First-principles data

Task: estimate the DFT (PBEsol) result for the (10-10) LaCoZn surface (space group P-62m) (6.1 Å thick layer) (remark: doubtful).
Answer: mean density of states in a window of roughly ±0.2 eV centred on E_F 0.702 states/eV per atom

Task: estimate the DFT (r2SCAN) result for the neutral zirconium vacancy (VZr) (site 1 of 3) in Zr₈CO₃ (space group C2/m) (36-atom supercell).
Answer: mean density of states in a window of roughly ±0.4 eV centred on E_F 0.586 states/eV per atom